Calculated properties

At the scalar-relativistic r²SCAN level, an isolated pair of neutral Kr atoms (lowest electronic state found, relative to the separate atoms) (remark: this method missed its lab check on noble gases' repulsion below 80 eV) shows a potential energy of interaction with the atoms 0.3 Å apart of 8300.1 eV, a potential energy of interaction with the atoms 0.35 Å apart of 5620.2 eV, a potential energy of interaction with the atoms 0.4 Å apart of 3899.1 eV, a potential energy of interaction with the atoms 0.45 Å apart of 2796.2 eV, a potential energy of interaction with the atoms 0.5 Å apart of 2081.1 eV and a potential energy of interaction with the atoms 0.6 Å apart of 1147.7 eV.

According to scalar-relativistic LDA, an isolated system of one neutral neon atom and one neutral barium atom (zero of energy at infinitely separated atoms, lowest electronic state obtained) (remark: not checked against measurements; the basis may hold a barely bound electron too tightly) has a potential energy of interaction with the atoms 0.35 Å apart of 2780.5 eV.

According to scalar-relativistic r²SCAN, an isolated system of one neutral lithium atom and one neutral zirconium atom (zero of energy at infinitely separated atoms, lowest electronic state obtained) (remark: not checked against measurements; r2SCAN's free Zr atom has a configuration that isn't the lowest in CCSD(T)) has a potential energy of interaction with the atoms 2 Å apart of 0.383 eV, a potential energy of interaction with the atoms 2.2 Å apart of -0.133 eV and a potential energy of interaction with the atoms 2.4 Å apart of -0.499 eV.

At the scalar-relativistic r²SCAN level, an isolated system of one neutral vanadium atom and one neutral lanthanum atom (zero of energy at infinitely separated atoms, lowest electronic state obtained) (remark: not checked against measurements) shows a potential energy of interaction with the atoms 0.7 Å apart of 623.7 eV, a potential energy of interaction with the atoms 0.8 Å apart of 387.9 eV and a potential energy of interaction with the atoms 0.9 Å apart of 242.3 eV.

At the scalar-relativistic Hartree-Fock level, an isolated system of one neutral barium atom and one neutral iridium atom (zero of energy at infinitely separated atoms, lowest electronic state obtained) (remark: not checked against measurements) shows a potential energy of interaction with the atoms 0.4 Å apart of 8989.4 eV, a potential energy of interaction with the atoms 0.45 Å apart of 6270.8 eV, a potential energy of interaction with the atoms 0.5 Å apart of 4531.5 eV, a potential energy of interaction with the atoms 0.6 Å apart of 2520.5 eV, a potential energy of interaction with the atoms 0.7 Å apart of 1457.0 eV and a potential energy of interaction with the atoms 0.8 Å apart of 875.1 eV.

According to scalar-relativistic PBE0, an isolated system of one neutral carbon atom and one neutral palladium atom (zero of energy at infinitely separated atoms, lowest electronic state obtained) (remark: not checked against measurements) has a potential energy of interaction with the atoms 1 Å apart of 29.21 eV, a potential energy of interaction with the atoms 1.1 Å apart of 15.05 eV, a potential energy of interaction with the atoms 1.2 Å apart of 6.793 eV, a potential energy of interaction with the atoms 1.3 Å apart of 1.965 eV, a potential energy of interaction with the atoms 1.4 Å apart of -0.792 eV and a potential energy of interaction with the atoms 1.5 Å apart of -2.265 eV.

At the scalar-relativistic ωB97M-V level, an isolated system of one neutral palladium atom and one neutral hafnium atom (zero of energy at infinitely separated atoms, lowest electronic state obtained) (remark: not checked against measurements) shows a potential energy of interaction with the atoms 0.8 Å apart of 638.5 eV, a potential energy of interaction with the atoms 0.9 Å apart of 375.6 eV and a potential energy of interaction with the atoms 1 Å apart of 225.4 eV.

According to scalar-relativistic MP2, an isolated system of one neutral chromium atom and one neutral zinc atom (zero of energy at infinitely separated atoms, lowest electronic state obtained) (remark: not checked against measurements) has a potential energy of interaction with the atoms 2.2 Å apart of 0.321 eV and a potential energy of interaction with the atoms 2.4 Å apart of -0.068 eV.

At the scalar-relativistic MP2 level, an isolated system of one neutral lithium atom and one neutral tellurium atom (zero of energy at infinitely separated atoms, lowest electronic state obtained) (remark: not checked against measurements) shows a potential energy of interaction with the atoms 0.1 Å apart of 10378.1 eV, a potential energy of interaction with the atoms 0.125 Å apart of 7169.5 eV, a potential energy of interaction with the atoms 0.15 Å apart of 5239.6 eV, a potential energy of interaction with the atoms 0.2 Å apart of 3121.7 eV, a potential energy of interaction with the atoms 0.25 Å apart of 1992.3 eV and a potential energy of interaction with the atoms 0.3 Å apart of 1321.4 eV.

According to scalar-relativistic CCSD(T), an isolated system of one neutral silver atom and one neutral osmium atom (zero of energy at infinitely separated atoms, lowest electronic state obtained) (remark: not checked against measurements; lacks spin-orbit coupling, which matters here) has a potential energy of interaction with the atoms 1.8 Å apart of 7.606 eV, a potential energy of interaction with the atoms 2 Å apart of 2.232 eV, a potential energy of interaction with the atoms 2.2 Å apart of -0.085 eV and a potential energy of interaction with the atoms 2.4 Å apart of -0.912 eV.

At the scalar-relativistic MP2 level, an isolated pair of neutral P and S atoms (lowest electronic state found, relative to the separate atoms) (remark: not checked against measurements) shows a potential energy of interaction with the atoms 0.4 Å apart of 1160.8 eV, a potential energy of interaction with the atoms 0.45 Å apart of 841.8 eV, a potential energy of interaction with the atoms 0.5 Å apart of 621.4 eV, a potential energy of interaction with the atoms 0.6 Å apart of 360.7 eV, a potential energy of interaction with the atoms 0.7 Å apart of 225.7 eV and a potential energy of interaction with the atoms 0.8 Å apart of 149.2 eV.

At the scalar-relativistic LDA level, an isolated system of one neutral hydrogen atom and one neutral aluminum atom (zero of energy at infinitely separated atoms, lowest electronic state obtained) (remark: not checked against measurements) shows a potential energy of interaction with the atoms 0.6 Å apart of 32.42 eV, a potential energy of interaction with the atoms 0.7 Å apart of 20.26 eV, a potential energy of interaction with the atoms 0.8 Å apart of 12.02 eV, a potential energy of interaction with the atoms 0.9 Å apart of 6.473 eV, a potential energy of interaction with the atoms 1 Å apart of 2.773 eV and a potential energy of interaction with the atoms 1.1 Å apart of 0.335 eV.

According to scalar-relativistic r²SCAN, an isolated pair of neutral Be and Cl atoms (lowest electronic state found, relative to the separate atoms) (remark: not checked against measurements) has a potential energy of interaction with the atoms 0.3 Å apart of 769.4 eV, a potential energy of interaction with the atoms 0.35 Å apart of 540.7 eV, a potential energy of interaction with the atoms 0.4 Å apart of 387.8 eV, a potential energy of interaction with the atoms 0.45 Å apart of 284.2 eV, a potential energy of interaction with the atoms 0.5 Å apart of 213.2 eV and a potential energy of interaction with the atoms 0.6 Å apart of 129.1 eV.

According to scalar-relativistic ωB97M-V, an isolated pair of neutral Ar and Sr atoms (lowest electronic state found, relative to the separate atoms) (remark: not checked against measurements) has a potential energy of interaction with the atoms 0.6 Å apart of 742.8 eV, a potential energy of interaction with the atoms 0.7 Å apart of 469.2 eV, a potential energy of interaction with the atoms 0.8 Å apart of 311.2 eV, a potential energy of interaction with the atoms 0.9 Å apart of 209.5 eV, a potential energy of interaction with the atoms 1 Å apart of 142.0 eV and a potential energy of interaction with the atoms 1.1 Å apart of 97.97 eV.

At the scalar-relativistic r²SCAN level, an isolated system of one neutral rubidium atom and one neutral osmium atom (zero of energy at infinitely separated atoms, lowest electronic state obtained) (remark: not checked against measurements; lacks spin-orbit coupling, which matters here) shows a potential energy of interaction with the atoms 1.8 Å apart of 5.524 eV, a potential energy of interaction with the atoms 2 Å apart of 2.049 eV, a potential energy of interaction with the atoms 2.2 Å apart of 0.314 eV, a potential energy of interaction with the atoms 2.4 Å apart of -0.661 eV and a potential energy of interaction with the atoms 2.6 Å apart of -1.212 eV.

According to scalar-relativistic MP2, an isolated system of one neutral arsenic atom and one neutral yttrium atom (zero of energy at infinitely separated atoms, lowest electronic state obtained) (remark: not checked against measurements; less sure, as one determinant describes the pair poorly) has a potential energy of interaction with the atoms 1.4 Å apart of 30.77 eV.